Computed values

According to r2SCAN+rVV10, Pca2₁ ZrO₂ with 6.25% Ga on cation sites, compensated by vacancies on 1.56% of O sites ((001)-oriented film at +1% biaxial strain, single Zr₃₀Ga₂O₆₃ special quasirandom structure) has a V/N_cation of 34.21 Å3, an average polar anion displacement relative to the fluorite structure of 0.227 Å and a mean of the two in-plane normal stresses (positive in tension) of 3.9 GPa. According to optB88-vdW//rev-vdW-DF2, the surface dissociation step B2(ad) → 2 B(ad) on iridium(111) (remark: the same calculation in rev-vdW-DF2 missed its lab check) has an activation energy (E_a) relative to the adsorbed reactant state of 0.71 eV. At the r²SCAN level, an O atom (bonded to 1 Ga and 3 Zn; to 1 Ga and 2 Zn without the defect; 3.20 Å from the defect) at an O vacancy holding two H (charge 0; as two H on metals; the missing O was bonded to 2 Ga and 2 Zn; nearest metals Ga at 1.8 Å, Zn at 2.1 Å, Ga at 2.7 Å, Zn at 2.7 Å and Zn at 3.6 Å) in amorphous InGaZnO4 of low density (5.24 g/cm³) (remark: not checked against measurements; a learned potential made the glass; includes a lasting rearrangement of the glass; with the core hole its sign may differ) shows an O 1s XPS binding energy shift (initial-state approximation) referenced to the mean of all O sites in the defect-free film of -0.20 eV and an initial-state contribution to the O 1s binding energy shift, referenced to the same atom with no defect present of 0.30 eV. According to transition-state theory on r2SCAN+rVV10, the reaction HfCl4 → HfCl3* + Cl* at a full inhibitor layer of 3-hexyne (bound by hexyne → C6H9* + H*; 2.6 per nm²), less one molecule per cell, on bare C54-TiSi₂(001) slab (1.57 nm² slab cell, gas phase at 10 Pa) (remark: not checked against measurements; from a constrained structure, not a true saddle; the product can fall back, so it assumes a further step that takes 1 s; the slab has a lower form; with estimated vibrations) has a log10 of net reaction events per site per second at 150 °C, disregarding competing reactions of -6.4, a log10 of net reaction events per site per second at 250 °C, disregarding competing reactions of -5.2 and a log10 of net reaction events per site per second at 350 °C, disregarding competing reactions of -4.4. According to rev-vdW-DF2, CHCCHCO* dissociation to CCCHCO* + H* at the (0001) surface of cobalt (remark: this method missed its lab check) has an activation energy (E_a) relative to the adsorbed reactant state of 1.03 eV and an E_TS − E(gas-phase reactant) of -2.90 eV. At the r2SCAN with HSE06 band edges level, Na at an interstitial site (Naᵢ) in cuprite (Cu₂O) (remark: a lower state may be missing) shows a zero-phonon transition energy for hole capture by the q = 0 defect of 1.47 eV, a reorganization energy for hole capture by the q = 0 defect of 0.18 eV, a mean phonon energy E_ph for capture of a hole by the 0 charge state of 22 meV, a classical barrier height E_b for nonradiative h⁺ capture at q = 0 of 2.29 eV and a luminescence band width at 300 K for capture of a hole by the defect with charge 0 of 0.23 eV. According to optB88-vdW//rev-vdW-DF2, the reaction cyclo[CH(SiI2)CHCHCHCH]* → (Cp)* + SiI2* on Si-terminated tetragonal MoSi2(112) (remark: not checked against measurements; the surface itself rearranges; a pose with a barely broken bond is lower) has a surface reaction energy ΔE, each adsorbate in its own cell of 0.54 eV. According to PBE0-D3(BJ)/SMD//B3LYP-D4, the combined attack of HF(aq) and H₃O⁺(aq) that cleaves the Si–N bond in silicon nitride modeled as the cluster Si(NH₂)F₂-N(SiH₃)₂ (associative route in 1 M pre-associated etchant with 3 extra explicit solvent waters) (remark: this method missed its lab check) has a ΔG of the reactant complex vs. separated reactants (25 °C) of 14.2 kJ/mol, a Gibbs free energy difference ΔG at 25 °C of transition state 1 (Si-F formation accompanied by H transfer) with respect to the sum of the isolated reactants of 18.9 kJ/mol, a ΔG for forming the first intermediate, an adduct, from the separate reactants at 25 °C of -31.9 kJ/mol, a Gibbs energy of the Si–O bond-forming transition state (TS2) at 25 °C measured from the reactants at infinite separation of -9.1 kJ/mol, a ΔG(separated reactants → adduct Int2) at 25 °C of -24.4 kJ/mol and a ΔG‡ for H transfer via TS3 measured from the separated reactants at 25 °C of -13.9 kJ/mol. According to r²SCAN, ZnO (wurtzite), Hf content 4.17% of cation sites, compensating cation vacancies 4.17% of cation sites (zero stress, one Zn₄₄Hf₂O₄₈ special quasirandom structure (SQS), single-domain) (remark: the same calculation in r2SCAN+rVV10 missed its lab check) has a piezoelectric coefficient d33 of 14.5 pm/V, a piezoelectric coefficient d31 of -6.8 pm/V, a piezoelectric coefficient d15 of -13.1 pm/V and an effective piezoelectric coefficient d33,f of a clamped film along c of 6.17 pm/V. According to transition-state theory on r2SCAN+rVV10, one Ne atom in organosilica glass (SiCOH) with equimolar CH3 and Si (model composition Si₂₂C₂₂O₃₃H₆₆) (diffusion bottleneck in a single cell, its center 1.57 Å from the closest atom of the guest-free glass, closest contact d(Ne–H) = 2.44 Å) (remark: not checked against measurements; the glass is a bond-switching model; what the saddle joins is unconfirmed; the barrier is only a lower bound for its path; one of the path's saddles is unconfirmed, so the barrier may be too low; uncertain by an order of magnitude or more; a real film may be far more permeable) has a log10 permeability coefficient (mol m⁻¹ s⁻¹ Pa⁻¹) for that cell at 25 °C, dilute gas of -15.7, a log10 permeability coefficient (mol m⁻¹ s⁻¹ Pa⁻¹) for that cell at 200 °C, dilute gas of -14.8 and a log10 permeability coefficient (mol m⁻¹ s⁻¹ Pa⁻¹) for that cell at 400 °C, dilute gas of -14.3. At the r2SCAN+rVV10 level, a shorted FeCAP made of (001)-oriented Pca21 Hf₀.₅Zr₀.₅O₂ and Mo(110) electrodes (8 cation planes thick, ordered alloy, bcc Mo strained to fit the film, abrupt single-domain model, polarization counted from cubic fluorite, polarized from bottom to top, with one O vacancy between cation planes 7 and 8 from the bottom, on a site that is fourfold in the bulk, one per 79 Å², neutral cell) (remark: not checked against measurements) shows an energy of vacancy formation (uncorrected, O₂ reservoir at 0 K) of 5.99 eV, an excess Bader electron count due to the defect, summed over the bottom electrode's own atoms of -0.01 and a Bader electron transfer from the defect to the top electrode atoms of 0.05. At the LDA level, wurtzite GaN with Gd on 8.33% of the cation sites ((0001) film at -3% biaxial strain, one quasi-random Ga44Gd4N48 cell) (remark: not checked against measurements) shows an ε_11^S (static, ⊥ c) of 9.86 and a static k value along c at fixed strain of 11.23.